{"compound": "wurtzite AlN", "space_group": "P63mc", "system": "Zn_{Al}–S_{N} pair, charge 0, atom: S with 3 Al at 2.18 to 2.23 Å and 1 Zn at 2.25 Å, part of the defect", "method": "PBEsol ΔSCF on r2SCAN geometries", "remark": "such values missed their lab check, which had only other elements", "core-level S 2p binding-energy shift (relative to S on N's site at charge +1) [eV]": -0.81}
{"compound": "homogeneous gas reaction RuF5 + SiCl2 → Ru(SiCl2F)F4 (bond insertion)", "method": "collision theory for hard spheres 5 Å across", "remark": "not checked against measurements; no saddle was found, and the real rate may be far lower; may be far slower at low pressure", "log10 of an upper bound on the rate constant in cm³ molecule⁻¹ s⁻¹ (100 °C, high-pressure limit)": -9.6, "log10 of an upper bound on the rate constant in cm³ molecule⁻¹ s⁻¹ (200 °C, high-pressure limit)": -9.5, "log10 of an upper bound on the rate constant in cm³ molecule⁻¹ s⁻¹ (300 °C, high-pressure limit)": -9.5, "log10 of an upper bound on the rate constant in cm³ molecule⁻¹ s⁻¹ (400 °C, high-pressure limit)": -9.4}
{"compound": "CHC adsorbed on the mixed aluminum/iridium-terminated (110) face of IrAl already carrying 15.6 aluminum adatoms per square nanometer", "system": "1.02 nm² surface supercell", "method": "RPBE//rev-vdW-DF2", "remark": "the same calculation in rev-vdW-DF2 missed its lab check on clean surfaces", "formation energy (against CH4(g) and H2(g)) [eV]": 4.15, "change in adsorption energy from the clean surface (positive if weaker) [eV]": 0.61}
{"compound": "surface reaction CH2N_ad → HCN_ad + H_ad on Si-terminated Mo3Si(110) in the presence of 11.8 coadsorbed N per nm²", "system": "1.35 nm² surface supercell", "method": "r2SCAN+rVV10//rev-vdW-DF2", "remark": "not checked against measurements; the surface itself rearranges; the layer rearranges into a higher form than its reference, and a lower one may exist; the layer has a lower arrangement that the search missed; may include a further rebuilding of the surface", "reaction energy (each species adsorbed separately) [eV]": -0.60}
{"compound": "otherwise clean GaN(10-10)", "system": "reaction NH3(g) + CH3* → NH2* + CH4(g) (exchange with a surface group; the molecule's H atom bonds to the surface group's C atom, and the rest of the molecule stays on the surface) at a surface Sc atom next to N, a neighbouring N bears H, 1.32 nm² cell", "method": "rev-vdW-DF2//r2SCAN+rVV10", "remark": "not checked against measurements", "activation barrier (from the adsorbed state) [eV]": 0.39, "transition-state energy (relative to the separated reactants) [eV]": -1.21, "reverse barrier (from the adsorbed products) [eV]": 1.04}
{"compound": "polar orthorhombic (Pca21) ZrO2 with Zn on 3.12% of the cation sites and compensating vacancies on 1.56% of the O sites", "system": "biaxially strained (+2%) (111) film, single Zr31ZnO63 SQS, coherent polarization reversal, O-crossing path through Pbcm (cation planes traversed)", "method": "LDA", "remark": "the same calculation in r2SCAN+rVV10 missed its lab check; real films switch at far lower fields", "intrinsic coercive field from the path's steepest slope (forward) [MV/cm]": 16.0, "intrinsic coercive field from the path's steepest slope (backward) [MV/cm]": 14.4}
{"compound": "bare Pt(111) surface", "system": "ordered monolayer of the phosphonic acid C8H19O3P (R-PO(OH)2 → RPO3H* + ½ H2, R = octyl), 1-molecule cell, 5 molecules/nm²", "method": "rev-vdW-DF2", "remark": "includes a rearrangement of the surface", "number of gauche bonds in the tails [per cell]": 0, "mean number of bonds to the surface [per molecule]": 2, "mean bond length from the molecule's O to the surface's Pt [Å]": 2.17}
{"compound": "Ga diffusion along the [1-100] symmetric tilt boundary with a (11-21) boundary plane in hcp Ru", "method": "RPBE", "remark": "the same calculation in r2SCAN missed its lab check", "migration barrier of the pair of substitutional Ga and a vacancy on Ru sites (along [1-100]) [eV]": 1.34, "migration barrier of the pair of substitutional Ga and a vacancy on Ru sites (along [11-2-6]) [eV]": 1.37}
{"compound": "initially bare β-Si3N4(10-10), then modified (added HF: 0.8 per nm²)", "system": "recoil ejection of SiF from the surface, 15.37 eV center-of-mass recoil of SiF along the outward normal, with its Si atom 1.58 Å below the highest atom and 3 Si-N bonds to the substrate, cell area 1.32 nm², T = 0 K, one trajectory", "method": "r2SCAN molecular dynamics", "gain in potential energy (at 6.87 fs) [eV]": 2.39, "gain in potential energy (at 14.23 fs) [eV]": 6.38, "gain in potential energy (at 24.31 fs) [eV]": 9.15, "gain in potential energy (at 37.81 fs) [eV]": 10.60, "gain in potential energy (at 52.81 fs) [eV]": 10.88, "gain in potential energy (at 72.31 fs) [eV]": 11.56}
{"compound": "decomposition of Al(Me-amd)I2* to AlI2* + Me-amd* on the Al-terminated (100) face of NiAl", "system": "Me-amd: N,N'-dimethylacetamidinate", "method": "RPBE//rev-vdW-DF2", "remark": "a bond is so stretched that an adsorbate may be little more than its pieces; the surface itself rearranges; only an estimate, as no saddle converged; further bonds break past the saddle", "activation barrier from the adsorbed reactant [eV]": 1.03}
{"compound": "otherwise H-terminated Si(001)-(2×1)", "system": "reaction Si3H8(g) → Si3H7* + H* (dissociative adsorption) at neighbouring atoms of two dimers in one row (bare Si and bare Si), surface cell area 2.36 nm²", "method": "r2SCAN+rVV10", "remark": "this method missed its lab check on barriers", "activation barrier (from the adsorbed state) [eV]": 0.10, "transition-state energy (relative to the separated reactants) [eV]": -0.47, "reverse barrier [eV]": 2.21, "overall barrier (largest rise from any state to a later one) [eV]": 0.10}
{"compound": "one O atom on free-standing graphene with a six-atom hole (one ring) whose 6 rim atoms are replaced by O", "system": "at the transition state for permeation", "method": "r2SCAN+rVV10", "remark": "the top is that of leaving the landing site, not of the opening itself; changing places with one of the sheet's atoms may be far easier", "net spin moment [μB]": 2}
{"compound": "Se-substituted tetragonal ZrO2 (P42/nmc) with Se on 1.56% of the anion sites", "system": "no external stress, supercell composition Zr32O63Se", "method": "HSE06 on r2SCAN+rVV10 geometries", "remark": "not checked against measurements", "highest filled level relative to the polar Pca21 phase's (aligned at the anions) [eV]": -0.24, "lowest empty level relative to the polar Pca21 phase's (aligned at the anions) [eV]": 0.18}
{"compound": "interstitial oxygen close to the interface of SiO2 with the (11-20) face of 4H-SiC", "system": "1.4 Å into the 4H-SiC from interface 1, bonded to 2 Si at charge +2, bonded to 3 Si at charge -2", "method": "r2SCAN", "remark": "one site in one model; includes a wider rearrangement of the stack; the defect moves or rebonds away from this site; the same calculation in HSE06 missed its lab check", "effective correlation energy U (charge -1) [eV]": -0.23}
{"compound": "Cl-covered Ta(110) at a coverage of 4.3 Cl atoms/nm², starting from the clean surface", "system": "surface unit cell of 0.92 nm²", "method": "r2SCAN+rVV10", "mean Bader charge before the modification (surface Ta bonded to 1 Cl of the added atoms) [e]": -0.12, "mean Bader charge after the modification (surface Ta bonded to 1 Cl of the added atoms) [e]": 0.11, "mean length of the intact back bonds to Ta before the modification (surface Ta bonded to 1 Cl of the added atoms) [Å]": 2.825, "mean length of the intact back bonds to Ta after the modification (surface Ta bonded to 1 Cl of the added atoms) [Å]": 2.832}
{"compound": "F abstraction from adsorbed Al(N(CH3)2)3F, yielding Al(N(CH3)2)3* + F*, on the Al-terminated (110) surface of D023 ZrAl3", "method": "RPBE//rev-vdW-DF2", "activation barrier from the adsorbed reactant [eV]": 0.38}
{"compound": "4H-SiC", "system": "H interstitial neighboring a vanadium substitutional on Si, at the k site of Si, total magnetic moment 0 μ_B for q = +2 and 1 μ_B for q = +1", "method": "r2SCAN", "remark": "such barriers missed their lab check, and real ones can be far lower", "Marcus capture barrier (electron capture at charge +2) [eV]": 1.48, "classical capture barrier from the configuration-coordinate curves (hole capture at charge +1) [eV]": 0.00, "Marcus capture barrier (hole capture at charge +1) [eV]": 0.01}
{"compound": "additional Cl atom in a-Ta50N32O18", "system": "without quantum tunnelling, averaged across cells", "method": "RPBE + harmonic transition-state theory on rescaled r2SCAN geometries and vibrations", "remark": "not checked against measurements; a cell of the glass isn't fully settled; the settled glass's own saddles weren't calculated, which makes the barrier unsure; a most stable site has a host atom moved to another place, and a lower one may have been missed; an unconverged hop may be higher; leaves out a cell with no converged saddle; for H in metallic glasses such barriers are mostly above the measured ones; a learned potential made the glass; may be off by several orders of magnitude", "log10 of the diffusivity in m²/s (25 °C)": -80.1, "log10 of the diffusivity in m²/s (100 °C)": -65.4, "log10 of the diffusivity in m²/s (400 °C)": -39.4}
{"compound": "Br-segregated Cu(111)/Ru(0001) coincidence interface", "system": "1 solute per 0.72 nm², 13:12 surface unit cell match, twist angle 16.1°, Ru strain -2.7% and -2.7%", "method": "r2SCAN", "remark": "not checked against measurements; an idealized interface, with no sites tried inside the Ru", "segregation energy from a substitutional site in bulk Cu (negative if bound) (most stable site) [eV]": -0.43}
{"compound": "one H atom on free-standing monolayer h-BN with a Stone-Wales defect", "system": "the relaxed defect's two sides differ, and one is called the upper", "method": "r2SCAN+rVV10", "remark": "r2SCAN+rVV10 missed the one such barrier measured; the atom heals the defect; the atom probably desorbs more easily than it passes", "barrier to pass through the sheet from where it lands (from above) [eV]": 1.41, "barrier to pass through the sheet from where it lands (from below) [eV]": 1.65}
{"compound": "wurtzite GaN", "space_group": "P63mc", "system": "Va_{Ga}–F_{N} pair, lowest-energy configuration for each charge state", "method": "r2SCAN", "remark": "not checked against measurements", "transition level above valence band (0/-1) [eV]": 1.10, "pressure coefficient of the transition level's height above the valence band (0/-1) [meV/GPa]": 0, "pressure coefficient of the transition level's depth below the conduction band (0/-1) [meV/GPa]": 35}
{"compound": "CuCl(110)", "system": "reaction Cu(DME)* + Cl* → Cu vacancy + CuCl(DME)(g) (DME = 1,2-dimethoxyethane) at a top Cu atom (originally bonded to 3 Cl), surface unit cell of 1.60 nm²", "method": "RPBE//r2SCAN+rVV10", "remark": "not checked against measurements; the whole slab distorted, so it may not be the real surface", "desorption energy of the etch product [eV]": -0.07}
{"compound": "amorphous SiO2 with 4.1 OH per nm²", "system": "band of the Si-O stretch of O bonded to Hf and Si (mixed with the symmetric Hf-O stretch of O bonded to Hf and Si; the higher in wavenumber of 2 such; one mode per cell) at the reacting site after the step O-H* + O-HfCl3* → (O)2HfCl2* + HCl (earlier: HfCl4 binds at O-H and loses Cl as HCl), 1.5 nm² cell", "method": "r2SCAN+rVV10", "remark": "one small patch, and a learned potential made the glass; the product may have lower forms", "share of the named motion in the band [%]": 55}
{"compound": "TiN(111):O (full layer at next-N sites) with H on 1 in 3 O", "system": "band of the O-H stretch of hydrogen-bonded OH bonded to three Ti (the lower in wavenumber of 2 such; one mode per cell) at the reacting site after the step O-H* + MoO2Cl2 → O-MoO2Cl* + HCl, 0.9 nm² supercell", "method": "rev-vdW-DF2", "remark": "an idealized termination; the product may have lower forms", "mean length of the stretching bonds [Å]": 0.992}
{"compound": "B-Nb2O5", "space_group": "C2/c", "system": "Se on O's site, on the 8f site with 2 Nb neighbours at a mean 1.94 Å", "method": "HSE06", "remark": "the host's gap is unsure", "transition level above valence band (+4/+2) [eV]": 2.80, "transition level below conduction band (+4/+2) [eV]": 1.29, "transition level above valence band (+2/0) [eV]": 2.82, "transition level below conduction band (+2/0) [eV]": 1.26}
{"compound": "Si3N4/Al0.25Ga0.75N (polar faces)", "system": "N vacancy (charge +1; 0.8 Å into the Al0.25Ga0.75N from the interface at the N face (000-1) of Al0.25Ga0.75N; nearest its centre are Si at 1.7 Å, Ga at 1.9 Å and Ga at 2.0 Å) in a stack", "method": "PBEsol on HSE06 geometries", "remark": "atoms' shifts narrowly missed their lab check; one small model of the interface", "initial-state Si 2p binding-energy shift caused by the defect (one atom 1.7 Å from the defect's centre) [eV]": 0.72, "initial-state Ga 2p binding-energy shift caused by the defect (one atom 1.9 Å from the defect's centre) [eV]": 0.83, "initial-state Ga 2p binding-energy shift caused by the defect (one atom 2.0 Å from the defect's centre) [eV]": 0.91, "initial-state Ga 2p binding-energy shift caused by the defect (one atom 2.3 Å from the defect's centre) [eV]": 1.01, "initial-state N 1s binding-energy shift caused by the defect (one atom 2.7 Å from the defect's centre) [eV]": 0.52, "initial-state N 1s binding-energy shift caused by the defect (one atom 2.8 Å from the defect's centre) [eV]": 0.49}
{"compound": "Cl diffusion along the Σ19 (331)[1-10] symmetric tilt grain boundary in fcc Cu", "method": "PBEsol", "remark": "the same calculation in r2SCAN missed its lab check", "energy of the substitutional Cl above the most stable state of Cl there [eV]": 0.00, "energy of the pair of substitutional Cl and a vacancy on Cu sites above the most stable state of Cl there [eV]": 0.29, "energy of the Cl interstitial or interstitialcy above the most stable state of Cl there [eV]": 0.69}
{"compound": "6-cation-layer unsupported (101) slab of anatase TiO2 (space group I41/amd)", "system": "2x1 cell, bare film, Ce-doped at 1 Ti sites, cell area 39 Å², dopants in the 2nd cation layer", "method": "r2SCAN+rVV10", "remark": "this method missed its lab check", "segregation energy from the film's middle (negative if favorable) [eV per Ce]": -0.083}
{"compound": "GaAs", "space_group": "F-43m", "system": "interstitial Cu at the As core of the 60° perfect dislocation, Burgers vector 1/2⟨110⟩, line along ⟨110⟩, glide plane (111), core structure: glide set, with a 5/7 ring and a single period, one defect per 16.0 Å of line", "method": "r2SCAN", "remark": "this method missed its lab check in Si; includes the potential of a charged line, which depends on the cell", "binding energy to the dislocation (positive if they attract, Fermi level 0.16 eV above the valence band) [eV]": 1.33, "binding energy to the dislocation (positive if they attract, Fermi level 0.72 eV above the valence band) [eV]": 1.33}
{"compound": "commensurately strained Al0.25Ga0.75N on (0001) GaN", "system": "Ga atom (bonded to 3 N at 1.86 to 1.87 Å; 2.4 Å from the defect's centre; 3.4 Å into the GaN from the interface at the Ga face (0001) of GaN) at an N vacancy (charge +3; 4.2 Å into the GaN from the interface at the Ga face (0001) of GaN) in a stack", "method": "r2SCAN ΔSCF on HSE06 geometries", "remark": "atoms' shifts narrowly missed their lab check; one small model of the interface; the alloy is an ordered stand-in; a final state kept from drawing electrons into an empty level", "core-level Ga 2p binding-energy shift (relative to the same atom without the defect) [eV]": 1.82}
{"compound": "amorphous oxide with a metal composition of In:Ga:Zn = 3:1:1", "system": "O atom (bonded to 3 In; 3.61 Å from the defect) at interstitial H (charge +1; as a hydroxyl; nearest metals In at 2.6 Å, Ga at 2.7 Å, In at 2.7 Å, In at 2.9 Å and In at 3.0 Å)", "method": "r2SCAN", "remark": "such values missed their lab check; a learned potential made the glass", "quadrupole coupling C_Q of ¹⁷O [MHz]": 5.55, "field-gradient asymmetry η": 0.21}
{"compound": "CoSi", "space_group": "P213", "system": "B20 structure, in shear on (001) along [100], other stresses relaxed", "method": "r2SCAN", "true shear stress (at 1.4% shear strain) [GPa]": 1.89, "true shear stress (at 3.5% shear strain) [GPa]": 4.71, "true shear stress (at 7% shear strain) [GPa]": 9.22, "true shear stress (at 10.5% shear strain) [GPa]": 13.3, "true shear stress (at 14% shear strain) [GPa]": 16.6, "true shear stress (at 17.5% shear strain) [GPa]": 18.7}